First-principles data

Crystal  Symmetry  System  Method  Remark  Result  observed
In2NAs  #115  -  PBE+D3(BJ)  doubtful  electronic DOS in a window of about ±0.4 eV centered on the Fermi energy 0.147 states/eV per atom  -
BiSbS3  P-1  neutral Sb vacancy, 30-atom cell, from the pure elements  LDA  doubtful: it includes the strain energy of another functional's geometry  ΔEf 3.01 eV  -
ordered AlTe0.5Se0.5  -  freestanding sheet  PBE  -  ionisation energy 5.47 eV  -
ordered Ge0.75Si0.25  #186  (10-10) surface plane, H-capped slab of thickness 10.2 Å  PBE+D3(BJ)  -  ionisation energy 4.39 eV  -
Ga2NP  #160  (11-20) surface plane, 7.0 Å slab  LDA  -  electron affinity χ 4.56 eV  -
Si8Ge3C  #6  -  PBEsol  -  crystallographic density Dx 3.518 g/cm^3; average nearest-neighbor distance ⟨dNN⟩ 2.231 Å; unit-cell parameter a 7.706 Å; cell parameter along the b axis 3.420 Å; unit-cell parameter c 8.439 Å; lattice parameter β (conventional cell) 105.2 °  -
orthorhombic perovskite SrHfO3  #62  neutral H at an interstitial site (H_{i}), 40 atoms per supercell, pure elements as reference  PBEsol  -  ΔEf 2.76 eV  -
CsRbTiF6  #156  -  PBEsol  -  elastic constant C33 29.18 GPa; elastic constant C44 9.48 GPa; νH 0.301; longitudinal wave speed cL in a polycrystal 3.031 km/s; transverse acoustic velocity vT in polycrystalline form 1.618 km/s; θD^el 208.2 K  -
galena (PbS)  -  (0 0 1) surface plane, 11.7 Å slab  PBE  -  ionisation energy 4.21 eV  PbS (Fm-3m): ionisation energy 5 eV (photoemission threshold)
Cd2HgSTe2  Imm2  (010) surface, 8.9 Å film  HSE06@PBE  -  ionisation energy 5.73 eV  -
ordered Cd0.5Zn0.5O  #156  (11-20) surface plane, 3.4 Å slab  MACE-MPA-0 (machine-learned potential)  -  γ_surf 0.54 J/m2  -
PbSe  Cmcm  sheet, 2 layers  HSE06@PBE  -  ionisation energy 4.72 eV  -
D022 VPt3  #139  (1 0 0) surface plane, 5.8 Å slab  PBE  -  electron work function 4.70 eV  -
monoclinic AlNbO4  -  (1 0 0) surface plane, 11.6 Å slab  PBE  -  ionisation energy 7.69 eV  -
Mg5ZnO6  #38  Li atom occupying a Mg lattice site (Li_{Mg}) (site 4 of 5), 10% Li substitution  r2SCAN  -  unit-cell parameter a 4.168 Å; cell parameter along the b axis 3.483 Å; unit-cell parameter c 18.08 Å; average distance from the dopant site to its 5 nearest neighbors 2.081 Å; relative change in volume per atom -1.064 %  -
ZnSiAs2  #160  Sb atom occupying a Zn lattice site (Sb_{Zn}), substituted fraction x = 1/7  r2SCAN  -  electronic DOS in a window of about ±0.4 eV centered on the Fermi energy 0.220 states/eV per atom  -
SnSSe  #11  freestanding sheet, N = 2 layers  LDA  -  electron affinity χ 5.57 eV  -
zinc-blende AlP  F-43m  -  r2SCAN  -  average volume per atom 20.6 Å3/atom  -
SrPd2BiP  #107  (1 1 0) surface plane, 6.6 Å slab  r2SCAN  -  calculated energy gap 0.00 eV  -
Li2Mg  #63  (1 0 0) surface plane, 9.8 Å slab  SevenNet-l3i5 (machine-learned potential)  -  γ_surf 0.37 J/m2  -
RbK2AuO  P4/mmm  -  PBEsol  -  θD^el 179.4 K  -
Mg3ZnS4  P-6m2  Li substituting for Zn, 1 in 4  HSEsol  -  calculated widest gap in the density of states around EF 2.825 eV; calculated gap between the highest occupied and lowest unoccupied levels 0.000 eV  -
CaMnSi  #129  (1 0 0) surface plane, 5.8 Å slab  PBE  -  electron work function 3.19 eV  -
In5AlAs6  #156  Cd atom occupying an In lattice site (Cd_{In}) (site 1 of 5), substituted fraction x = 1/15  PBE+D3  doubtful: it includes the strain energy of another functional's geometry  substitution energy 0.59 eV  -